{"compound": "amorphous SiO2 with 4.1 OH per nm²", "system": "Cl atom (in Cl2HSi; bonded to Si; one of 2 alike) of the adsorbed product of the step O-H* + SiHCl3 → O-SiHCl2* + HCl, coverage 0.69 per nm²", "method": "PBEsol ΔSCF on r2SCAN+rVV10 geometries", "remark": "not checked against measurements; one small patch, and a learned potential made the glass; the surface is metastable, as it has a lower form; the product may have lower forms", "core-level Cl 2p3/2 binding-energy shift (relative to Cl bonded to Si in gaseous SiHCl3) [eV]": -0.49}
{"compound": "a-Al2O3 functionalized with OH at 7.2 groups/nm²", "system": "Cl atom (bonded to Hf; accepting an H bond from O; Cl-Hf 2.50 Å) of intact adsorbed HfCl4, surface concentration Γ = 0.90 nm⁻²", "method": "PBEsol ΔSCF on r2SCAN+rVV10 geometries", "remark": "not checked against measurements; one small patch, and a learned potential made the glass; the surface is metastable, as it has a lower form; a bond of the surface opens", "core-level Cl 2p3/2 binding-energy shift (relative to Cl bonded to Hf in gaseous HfCl4) [eV]": -2.66}
{"compound": "Ru(0001) surface with a 1/4 ML p(2×2) oxygen adlayer in hcp hollow sites", "system": "Cl atom (in ClMoO2; bonded to Mo, and to Ru of the surface) of the adsorbed product of the step MoO2Cl2 → MoO2Cl* + Cl*, surface concentration Γ = 0.99 nm⁻²", "method": "RPBE ΔSCF on r2SCAN+rVV10 geometries", "remark": "not checked against measurements; the product may have lower forms", "core-level Cl 2p3/2 binding-energy shift (relative to Cl bonded to Mo in gaseous MoO2Cl2, after adding the adsorbate-free surface's work function) [eV]": -2.55}